Calculated properties

r²SCAN+rVV10 run on VWIrRh5 (Amm2) (remark: doubtful: it includes the strain energy of another functional's geometry) finished: energy of mixing from W2IrRh5 and V2IrRh5 in the Amm2 structure = -4.938 meV/atom